{"compound": "fluorinated monoclinic HfO2(-111), with 18.3 F per nm²", "system": "recoil ejection of HfF from the surface, kick along the outward normal to the group HfF as a whole with ligands that it shared with its neighbours, which has 4 Hf-O, 3 Hf-F and 1 F-Hf bonds to the surface and whose Hf lies 2.72 Å below the highest atom, 1.31 nm² cell at 0 K", "method": "DFT (r2SCAN)", "remark": "not checked against measurements", "neutral HfF removal energy at frozen geometry [eV]": 19.72}
{"compound": "(110) face of silicon with every top atom singly terminated by hydrogen and a subsequent HF loading of 3.2 nm⁻²", "system": "recoil ejection of SiH2F from the surface, kick along the outward normal to the group SiH2F as a whole, which has 1 Si-Si bond to the surface and whose Si lies 0.95 Å below the highest atom, 1.25 nm² cell at 0 K", "method": "DFT (r2SCAN)", "remark": "this method missed its lab check on differences between elements' cohesive energies", "neutral SiH2F removal energy at frozen geometry [eV]": 3.03}
{"compound": "α-cristobalite SiO2(101) with 4.9 F per nm², then modified (added HF: 0.6 per nm²)", "system": "recoil ejection of OH from the surface, kick along the outward normal to the group OH as a whole, which has 1 O-Si bond to the surface and whose O lies 0.61 Å below the highest atom, 1.63 nm² cell at 0 K", "method": "r2SCAN+rVV10 on r2SCAN geometries", "remark": "not checked against measurements", "neutral OH removal energy at frozen geometry [eV]": 6.05}
{"compound": "initially bare Ge(100), with buckled dimers (p(2×2)), then modified (added HCl: 1.6 per nm²)", "system": "recoil ejection of Cl from the surface, kick along the outward normal to the Cl atom, which has 1 Cl-Ge bond to the surface and is outermost, 1.28 nm² cell at 0 K", "method": "DFT (r2SCAN)", "remark": "this method missed its lab check on differences between elements' cohesive energies", "vertical dissociation energy for removing a neutral chlorine atom at fixed geometry [eV]": 3.64}